SrCu$_{2}$O$_{3}$ (space group Cmmm, #65), (100) face, 6.0 Å thick | PBE | specific surface energy: 0.79 J m⁻²